We ran HSE06 on inverse perovskite Ba3PbO and found that its B_0 is 38 GPa.
We ran PBEsol on Ru substituting for Ga in α-AgGaO2 (space group R-3m) (1 in 7) and found that its energy of substitution is 3.22 eV.
When monoclinic ordered Na0.25Li0.75RuO2 (space group C2/m) is calculated with PBEsol, the density of states within about 0.4 eV of the Fermi energy is 0.487 states/eV per atom and the energy relative to the composition-weighted average of LiRuO2 and NaRuO2 in their Pnnm forms is 4.698 meV per atom.
We ran vdW-DF3-opt2 on a (10-10) slab of hexagonal Sc3AgAl3Ge2 (space group P-62m) (5.8 Å thin film) (remark: doubtful: it includes the strain energy of another functional's geometry) and found that its surface energy is 1.35 J/m^2.
We ran PBEsol on S substituting for O in LiNbO3-type ZnGeO3 (space group R3c) (1 in 24) and found that its theoretical maximum bandgap in the neighbourhood of the Fermi energy is 1.075 eV and its theoretical E_gap (HOMO-LUMO) is 1.075 eV.
When the (100) surface of Cu2SiTe3 (space group Imm2) (6.3 Å film) is calculated with vdW-DF3-opt1 (remark: doubtful: it includes the strain energy of another functional's geometry), the surface energy is 0.43 J/m^2.
We ran MS-PBEl on orthorhombic Lu2Sc2In2O (space group Fmmm) and found that its density of states within about 0.4 eV of the Fermi energy is 0.449 states/eV per atom.
We ran HSE03 on tetragonal PtIn6 (space group P4/mmm) and found that its density of states within about 0.4 eV of the Fermi energy is 0.430 states/eV per atom.